DFT results

According to HSE06 on r2SCAN+rVV10 geometries, antipolar orthorhombic (Pbca) HfO2 with Al on 12.5% of the cation sites and compensating vacancies on 3.12% of the O sites, with the dopants filling adjacent cation planes in turn, normal to the polar phase's c axis (no external stress, supercell composition Hf28Al4O62) (remark: not checked against measurements) has a calculated electronic band gap (counting any defect levels) of 5.7 eV.

According to HSE06 on r2SCAN+rVV10 geometries, wurtzite AlN co-doped with Mg (25% of cation sites) and Ta (12.5% of cation sites) (unstressed, one Al30Mg12Ta6N48 SQS, uniform polarity inversion across the flat-layer hexagonal state) has a calculated electronic band gap (at the transition state) of 2.4 eV.

At the PBEsol level, Zn-doped, O-deficient tetragonal Hf0.5Zr0.5O2 (P42/nmc) with Zn on 3.12% of cation sites and compensating vacancies on 1.56% of O sites (film constrained in plane to the (001) net of the polar phase, biaxially strained by -2%, own lowest-energy orientation, alloy modeled by one Zr16Hf15ZnO63 SQS) (remark: not checked against measurements) shows a calculated electronic band gap (counting any defect levels) of 4.0 eV.

According to HSE06 on r2SCAN+rVV10 geometries, Co-doped, O-deficient tetragonal Hf0.5Zr0.5O2 (P42/nmc) with Co on 6.25% of cation sites and compensating vacancies on 3.12% of O sites (0 GPa, Hf15Zr15Co2O62 quasirandom supercell, single configuration) (remark: not checked against measurements) has a calculated electronic band gap (counting any defect levels) of 4.7 eV.

According to PBEsol, a (100)-oriented TiO2/HfO2 superlattice in the rutile structure (2 and 1 cation planes in turn, stress-free, space group Pnn2) (remark: not checked against measurements; the rutile cell can't hold a distortion that may lower it) has a calculated electronic band gap of 2.2 eV.

At the HSE06 on r2SCAN+rVV10 geometries level, the 180° ferroelectric domain wall parallel to (010) in the polar orthorhombic (Pca2_1) phase of Hf0.5Zr0.5O2 (with the tetragonal pattern reversed and the polar layers shifted by half a cell, cations ordered in planes that alternate along c, at -3% biaxial strain across the polar axis) (remark: not checked against measurements) shows a calculated electronic band gap (of a single domain, on the supercell's k-mesh) of 5.6 eV, a calculated electronic band gap (with the walls, on the supercell's k-mesh) of 5.1 eV, a VBM shift relative to a single domain of 0.34 eV and a CBM relative to the single-domain CBM of -0.22 eV.

At the HSE06 on r2SCAN+rVV10 geometries level, Gd,Ce-codoped polar orthorhombic (Pca2_1) Hf0.5Zr0.5O2 with Gd on 6.25% and Ce on 3.12% of the cation sites and compensating vacancies on 1.56% of the O sites (stress-free, one Zr15Hf14Gd2CeO63 SQS, homogeneous ferroelectric reversal along the tetragonal-mediated path) (remark: 4f levels left out) shows a calculated electronic band gap (at the transition state) of 4.0 eV.

At the HSE06 on r2SCAN+rVV10 geometries level, wurtzite AlN with Sc on 50% of the cation sites ((0001) film at -3% biaxial strain, one quasi-random Al24Sc24N48 cell, lowest unconstrained path found for polarization reversal in 48 formula units) shows a calculated electronic band gap (at the transition state) of 3.9 eV.

According to HSE06 on r2SCAN+rVV10 geometries, ZrO2 (polar orthorhombic Pca2₁) doped with Fe on 6.25% of the cation sublattice and charge-balanced by vacancies on 1.56% of O sites (fully relaxed, one Zr30Fe2O63 SQS, lowest unconstrained polarization switching pathway found for 32 f.u.) has a calculated electronic band gap (at the transition state) of 3.9 eV.

According to HSE06, wz-BeO with a cation-site Zn concentration of 16.7% (0 GPa, Be40Zn8O48 quasirandom supercell, single configuration) (remark: this method missed its lab check) has a calculated electronic band gap (counting any defect levels) of 6.7 eV.

According to HSE06 on r2SCAN+rVV10 geometries, 2L HfS2 (parallel, AbC AbC) (stacking sequence read from the bottom up, capital letters denote anions) (remark: not checked against measurements) has a calculated electronic band gap of 2.0 eV.

At the HSE06 on r2SCAN+rVV10 geometries level, monoclinic Hf0.5Zr0.5O2, space group P21/c, doped with scandium (6.25% of cation sites) and containing 1.56% compensating oxygen vacancies (film constrained in plane to the (001) net of the polar phase, biaxially strained by -2%, own lowest-energy orientation, alloy modeled by one Hf15Zr15Sc2O63 SQS) (remark: not checked against measurements) shows a calculated electronic band gap (counting any defect levels) of 5.2 eV.

At the HSE06 on r2SCAN+rVV10 geometries level, germanium-doped, cation-deficient Al0.67Sc0.33N, hexagonal BN-like polymorph with planarity enforced, 18.8% dopant and 6.25% compensating vacancies on cation sites (0 GPa, Al20Sc16Ge9N48 quasirandom supercell, single configuration) (remark: this method missed its lab check) shows a calculated electronic band gap (counting any defect levels) of 3.1 eV.

At the HSE06 level, polar o-HfO2 co-doped on the cation sublattice with Sc (12.5%) and Nb (12.5%) (0 GPa, Hf24Sc4Nb4O64 quasirandom supercell, single configuration) (remark: not checked against measurements) shows a calculated electronic band gap (counting any defect levels) of 4.7 eV.

At the rev-vdW-DF2 level, tantalum chloride (TaCl5) (C2/m) (remark: has imaginary modes; on a k-mesh that can miss the band edges) shows a calculated electronic band gap of 2.7 eV.

According to HSE06 on r2SCAN+rVV10 geometries, HfO2 (polar orthorhombic Pca2₁) doped with Ba on 3.12% of the cation sublattice and charge-balanced by vacancies on 1.56% of O sites ((001)-oriented film at +1% epitaxial strain, biaxial, one Hf31BaO63 special quasirandom structure, uniform switching through the Pbcm phase, oxygen ions passing through the cation planes) has a calculated electronic band gap (at the transition state) of 5.0 eV.